Computed values

- a-SiO$_2$ (normal density, bond-switching model), reaction Si-O + H2O → Si-OH + H-O of one molecule with one Si-O bond, for one 1.64 Å Si–O bond selected for low product energy, attacked Si coordinated by 4 O, leaving O by 2 Si, Si–O–Si angle 143°: r²SCAN on r²SCAN+rVV10 geometries (remark: barely checked against measurements; the glass is a bond-switching model; probably about 0.2 eV too low, to judge by coupled cluster on molecules) TS energy (relative to the isolated molecule and bare glass) 0.88 eV, reaction barrier measured from the molecule's most stable state beside the bond 1.03 eV
- clean (110) surface of tungsten, reaction HfCp(NMe2)3 → Hf(C5H5)(NMe2)2* + NMe2* (HfCp(NMe2)3 = (cyclopentadienyl)tris(dimethylamido)hafnium) at a full inhibitor layer of diethyl sulfide (bound by Et2S → C2H5S* + C2H5*; 2.7 per nm²), simulation cell cross-section 1.48 nm²: rev-vdW-DF2//r²SCAN+rVV10 (remark: not checked against measurements; from a constrained structure, not a true saddle; the inhibitors move aside, over an unknown barrier) E$_{TS}$ − E(separated reactants) 2.10 eV, activation energy from the adsorbed state 2.73 eV, increase in TS energy caused by the inhibitor, relative to the uninhibited surface, each at its best site 4.48 eV
- clean (110) surface of molybdenum, reaction HfCl4 → HfCl3* + Cl* at a full inhibitor layer of aniline (bound by aniline → C6H6N* + ½ H2; 2.6 per nm²), less one molecule per cell,, simulation cell cross-section 1.54 nm²: r²SCAN+rVV10 (remark: not checked against measurements) E$_{TS}$ − E(separated reactants) -2.65 eV, activation energy from the adsorbed state 0.25 eV, increase in TS energy caused by the inhibitor, relative to the uninhibited surface, each at its best site 0.53 eV, reaction energy with the products still adsorbed, referenced to the separated reactants -3.02 eV
- NH$_2$/NH-terminated amorphous Si$_3$N$_4$ (4.3 NH$_2$/nm², 4.3 NH/nm²), reaction N-H* + HfCp(NMe2)3 → N-Hf(C5H5)(NMe2)2* + HNMe2 (HfCp(NMe2)3 = (cyclopentadienyl)tris(dimethylamido)hafnium) at a full inhibitor layer of acetylacetone (enol) (bound by Hacac + NH2* → C5H7O2* + NH3; 3.4 per nm²), less one molecule per cell,, simulation cell cross-section 1.16 nm²: rev-vdW-DF2//r²SCAN+rVV10 (remark: not checked against measurements; from a constrained structure, not a true saddle; its edge-sharing tetrahedra may be unusually reactive; one patch of a glass that a learned potential made; the slab has a lower form) E$_{TS}$ − E(separated reactants) 1.57 eV, activation energy from the adsorbed state 2.35 eV, increase in TS energy caused by the inhibitor, relative to the uninhibited surface, each at its best site 1.88 eV
- amorphous hydrogenated silicon nitride (SiN:H) with 20 atomic percent hydrogen (simulation cell Si$_{44}$N$_{62}$H$_{26}$), reaction Si-N + H2O → Si-OH + H-N of one molecule with one Si-N bond, on average for 3 bonds taken as representative: r²SCAN+rVV10 (remark: barely checked against measurements; the glass is a bond-switching model; probably about 0.2 eV too low, to judge by coupled cluster on molecules; many such bonds gave no path; at some sites the attacked bond doesn't fully break; at some sites it includes a lasting rearrangement of the glass) TS energy (relative to the isolated molecule and bare glass) 1.87 eV
- hydroxylated m-ZrO$_2$(-111), OH_br density = 4.5 nm⁻² (br = bridging), reaction O-Zr(C5H5)(NMe2)2* + O3 → O-Zr(NMe2)2(C5H5O3)* (oxidant's insertion; following O-H* + ZrCp(NMe2)3 → O-Zr(C5H5)(NMe2)2* + HNMe2; the grafted Zr is bonded to two O of the surface), periodic surface cell, 1.33 nm²: HSE06-D3(BJ)//r²SCAN+rVV10 (remark: not checked against measurements; a higher saddle may lie on the way; one determinant describes ozone poorly) saddle-point energy relative to the separated reactants 0.33 eV, barrier for the reverse reaction 1.52 eV
- fluorinated silica glass (SiOF) at 7 at.% F (simulated as Si$_{36}$F$_8$O$_{68}$), reaction Si-F + H2O → Si-OH + HF of one molecule with one Si-F bond, attack at a single representative 1.58 Å bond, on a four-coordinate Si with F at 1.58 Å and O at 1.60, 1.62 and 1.62 Å, departing F bound to 1 Si: rev-vdW-DF2 on r²SCAN+rVV10 geometries (remark: barely checked against measurements; the glass is a bond-switching model; probably about 0.2 eV too low, to judge by coupled cluster on molecules) TS energy (relative to the isolated molecule and bare glass) 0.91 eV, reaction barrier measured from the molecule's most stable state beside the bond 1.30 eV
- bare Cu(111), reaction [I]* + Ru(EtCp)2 → EtCp* + [I]Ru(EtCp) (Ru(EtCp)2 = bis(ethylcyclopentadienyl)ruthenium) at a full inhibitor layer of iodoethane (bound by EtI → C2H5* + I*; 2.7 per nm²), less one molecule per cell,, 1.48 nm² cell: rev-vdW-DF2//r²SCAN+rVV10 (remark: not checked against measurements; an unconfirmed saddle) E$_{TS}$ − E(separated reactants) 1.22 eV, activation energy from the adsorbed state 2.15 eV
- Cu$_2$O(100) with a bridging OH density of 5.6 nm⁻², as a model of the native oxide on Cu, reaction O-H* + Hf(NMe2)4 → O-Hf(NMe2)3* + HNMe2 (Hf(NMe2)4 = tetrakis(dimethylamido)hafnium) at a full inhibitor layer of 3-hexyne (bound by hexyne + H* → C6H11*; 2.8 per nm²), less one molecule per cell,, simulation cell cross-section 1.43 nm²: HSE06-D3(BJ)//r²SCAN+rVV10 (remark: not checked against measurements) E$_{TS}$ − E(separated reactants) -0.24 eV, activation energy from the adsorbed state 0.65 eV, reaction energy with the products still adsorbed, referenced to the separated reactants -1.21 eV, energy of the separated products relative to the separated reactants -1.00 eV
- clean (0001) surface of ruthenium, reaction Ru(EtCp)2 → C14H17Ru* + H* (by C-H scission; Ru(EtCp)2 = bis(ethylcyclopentadienyl)ruthenium) at a full inhibitor layer of 2,2,6,6-tetramethyl-3,5-heptanedione (enol) (bound by Hthd → C11H19O2* + ½ H2; 1.9 per nm²), simulation cell cross-section 1.57 nm²: rev-vdW-DF2//r²SCAN+rVV10 (remark: not checked against measurements; an unconfirmed saddle) E$_{TS}$ − E(separated reactants) 1.33 eV, activation energy from the adsorbed state 1.89 eV, increase in TS energy caused by the inhibitor, relative to the uninhibited surface, each at its best site 3.17 eV
- amorphous phase of Ta$_2$O$_5$, reaction Ta-O + H2 → Ta-H + H-O of one molecule with one Ta-O bond, on average for 3 bonds taken as representative: r²SCAN on r²SCAN+rVV10 geometries (remark: barely checked against measurements; a learned potential made the glass; probably about 0.2 eV too low, to judge by coupled cluster on molecules; the search is unsure in glasses with a metal; reducing the cations instead may be far more favourable; at some sites the attacked bond doesn't fully break; the search may have missed a lower form; at some sites a higher saddle may lie on the way) TS energy (relative to the isolated molecule and bare glass) 2.02 eV
- amorphous phase of Zr$_2$Al$_2$O$_7$, reaction Al-O + H2O → Al-OH + H-O of one molecule with one Al-O bond, for one 1.81 Å Al–O bond chosen for a low-energy transition state, attacked Al bonded to 5 O, leaving O bonded to 1 Al and 2 Zr at 101° and 125° to that bond: r²SCAN+rVV10 (remark: barely checked against measurements; a learned potential made the glass; other bonds change too; probably about 0.2 eV too low, to judge by coupled cluster on molecules; the search is unsure in glasses with a metal; the attacked bond doesn't fully break) TS energy (relative to the isolated molecule and bare glass) 0.17 eV, reaction barrier measured from the molecule's most stable state beside the bond 0.18 eV